{"compound": "Mg2NiGa", "space_group": "P63/mmc", "method": "r2SCAN", "interband ε2 at 3 eV": 21, "interband ε2 at 5 eV": 5.8}
{"compound": "Ca2La2Rh", "space_group": "P4/mmm", "method": "r2SCAN", "interband ε2 at 3 eV": 8.1, "interband ε2 at 5 eV": 3.7}
{"compound": "terbium ruthenium phosphide (TbRu₂P₂)", "space_group": "I4/mmm", "method": "r2SCAN", "interband ε2 at 3 eV": 12, "interband ε2 at 5 eV": 11}
{"compound": "SrAuAl intermetallic", "space_group": "P4/nmm", "method": "r2SCAN", "interband ε2 at 0.5 eV": 21, "interband ε2 at 0.75 eV": 11, "interband ε2 at 1 eV": 12, "interband ε2 at 1.25 eV": 16, "interband ε2 at 1.5 eV": 15, "interband ε2 at 2 eV": 16}